{"compound": "Na3Sr4Al5", "space_group": "P6_3/mmc", "method": "r2SCAN+rVV10", "G [GPa]": 20, "E [GPa]": 48}
{"compound": "NaLiW4O12", "space_group": "Amm2", "system": "(100) surface", "method": "DFT-r2SCAN", "surface energy [J m⁻²]": 0.99}
{"compound": "tantalum borate (TaBO4)", "space_group": "I4_1/amd", "method": "r2SCAN (on a learned potential's structures, which DFT didn't relax again where its forces were small, with any size correction from that potential's own relaxations)", "migration energy E_m of H_i along the easiest route [eV]": 0.565}
{"compound": "Sn2Ge2O7", "space_group": "C2", "method": "DFT-HSE06", "min[E_CB2(k) − E_CB1(k)] for k near the CBM (HSE06, up to 5 eV) [eV]": 2.08}
{"compound": "LaGaTe2", "space_group": "Pmc2_1", "method": "DFT-r2SCAN", "enthalpy of formation [eV/atom]": -1.23}
{"compound": "potassium gallium sulfate (KGa(SO4)2)", "space_group": "C2/m", "method": "DFT-r2SCAN", "theoretical density [g/cm³]": 3.13, "energy above the convex hull of competing phases [meV atom⁻¹]": -38, "E_coh per atom [eV/atom]": 4.44}
{"compound": "(21-31)-oriented Sc3PdAl3Si2 surface", "space_group": "P-62m", "method": "r2SCAN+rVV10", "surface energy [J m⁻²]": 1.71}
{"compound": "Y3NTe3", "space_group": "P2_1/c", "method": "r2SCANh", "enthalpy of formation [eV/atom]": -1.82}
{"compound": "Ga2SiTe", "space_group": "I-42d", "method": "the study of doping limits (r2SCAN, against HSE06's band edges)", "E_CBM − E_pin for n-type doping [eV]": 0.49, "p-type Fermi-level pinning energy above the valence-band maximum [eV]": 0.07, "higher of the two doping limits, each measured into the gap from its band edge [eV]": 0.49}
{"compound": "Ba2BiSbO6", "space_group": "R-3", "method": "r2SCAN+rVV10", "theoretical density [g/cm³]": 7.49, "energy above the convex hull of competing phases [meV atom⁻¹]": -65, "E_coh per atom [eV/atom]": 5.00}
{"compound": "Zn2ScSbO6", "space_group": "R3", "method": "DFT-HSE06", "magnetization M [μB per atom]": 0.00}
{"compound": "wolframite-type indium tantalate", "system": "nickel interstitial", "method": "r2SCAN, against HSE06's band edges", "donor level below the CBM [eV]": 1.05, "min(E_T − E_V, E_C − E_T) for the deepest defect level [eV]": 1.41, "acceptor level position above E_v [eV]": 4.89}
{"compound": "Ba6La2Ga4O15", "space_group": "Cc", "method": "DFT-r2SCAN", "enthalpy of formation [eV/atom]": -2.83}
{"compound": "SrPdSi", "space_group": "P2_13", "method": "RPBE", "ΔE_H (RPBE) [eV]": -0.36}
{"compound": "LaCdAsO", "space_group": "P4/nmm", "system": "(101) surface", "method": "r2SCAN+rVV10", "surface energy [J m⁻²]": 0.98}
{"compound": "Mn3FeSi4", "space_group": "R3", "system": "(10-11) surface", "method": "DFT-r2SCAN", "E_ads(H) from r2SCAN [eV]": -0.26, "E_ads(N) from r2SCAN [eV]": -0.48, "r²SCAN adsorption energy difference ΔE_H* − ΔE_N* [eV]": 0.22}
{"compound": "(10-17)-oriented ordered PbTe0.5Se0.5 surface", "space_group": "R-3m", "method": "DFT-r2SCAN", "surface energy [J m⁻²]": 0.29}
{"compound": "yttrium hexacyanocobaltate (YCo(CN)6)", "space_group": "P6_3/mmc", "method": "DFT-r2SCAN", "magnetization M [μB per atom]": 0.00}
{"compound": "AgTa2F12", "space_group": "P-1", "system": "(10-1) surface", "method": "r2SCAN+D4", "surface energy [J m⁻²]": 0.19}
{"compound": "Lu3Zr4N8", "space_group": "C2/m", "method": "DFT-r2SCAN", "theoretical density [g/cm³]": 8.41, "energy above the convex hull of competing phases [meV atom⁻¹]": 87, "E_coh per atom [eV/atom]": 6.80, "total DOS at the Fermi energy [per eV per atom]": 0.11}
{"compound": "Nb6Cu7", "space_group": "R-3m", "method": "DFT-r2SCAN", "max. atomic moment [Bohr magnetons]": 0.67, "J_s [T]": 0.14, "magnitude of the spin polarization at the Fermi level [%]": 3, "magnetic energy difference ΔE = E_other − E_FM (lowest-energy other order) [meV per magnetic atom]": 33}
{"compound": "ZrMoN", "space_group": "P4/nmm", "method": "r2SCAN+rVV10", "G [GPa]": 148, "E [GPa]": 374}
{"compound": "(111)-oriented W2MnB2 surface", "space_group": "P4/mbm", "method": "DFT-r2SCAN", "surface energy [J m⁻²]": 3.46}
{"compound": "BiCu3Ni4O12", "space_group": "Im-3", "method": "DFT-r2SCAN", "theoretical density [g/cm³]": 7.35, "energy above the convex hull of competing phases [meV atom⁻¹]": 7, "E_coh per atom [eV/atom]": 4.28, "total DOS at the Fermi energy [per eV per atom]": 0.17}